Simulation summary

crystal; symmetry; case; method; remark; largest on-site spin moment [Bohr magnetons]
TiMnIrSn; F-43m; (110) surface, 6.5 Å film; r²SCAN; doubtful; 4.306